With r2SCAN ΔSCF, we obtain for an In atom (neighbours O at 2.05, 2.22, 2.33, 2.44 and 2.63 Å; H at 1.70 Å; nearest metal Zn at 3.05 Å; 1.7 Å from the defect) at interstitial H (charge -1; as H on metal; nearest metals In at 1.7 Å, Ga at 1.9 Å, Zn at 2.9 Å, Ga at 3.0 Å and Ga at 3.2 Å) in amorphous In-Ga-Zn oxide (In:Ga:Zn = 3:1:2) (remark: not checked against measurements; a learned potential made the glass; usually not the lowest form at this charge; without the cell's charged background, about 0.2 eV higher per unit of positive charge) a ΔBE(In 3d) relative to the In mean in the defect-free film of 0.19 eV.
Calculations on an In atom (neighbours O at 2.05, 2.11, 2.13, 2.14 and 2.28 Å; nearest metal Zn at 3.13 Å) in amorphous phase of In-Ga-Zn-O with 5:1:3 cation stoichiometry (melt-quench model no. 3, without defects) with r2SCAN ΔSCF (remark: not checked against measurements; a learned potential made the glass) yield a ΔBE(In 3d) relative to the In mean in the defect-free film of -0.16 eV.